First-principles data

Compound	Space group	System	Method	Remark	Result
wolfram	Im-3m	pair of oxygen interstitials, 108-site cell, pair separation 2.11 Å, 2 common host neighbours, 4 W neighbours for each O	PBEsol on rescaled r2SCAN geometries	not checked against measurements; the interaction reaches far, so further shells and periodic images may matter	Eb (positive if bound) 0.666 eV
K single atom on defective free-standing 1H-MoTe2 monolayer with one missing Mo atom	-	-	r2SCAN+rVV10	this method missed its lab check	binding strength at the deepest site, measured from the isolated atom (positive if bound) 2.47 eV; saddle-point energy for permeation relative to the free atom 0.43 eV; energy relative to bulk K at its deepest site -1.55 eV; energy of the penetration transition state referenced to bulk K 1.35 eV; energy relative to an adatom on the pristine sheet at its deepest site -0.95 eV; relative energy of the pass-through transition state (zero: adatom on pristine sheet) 1.94 eV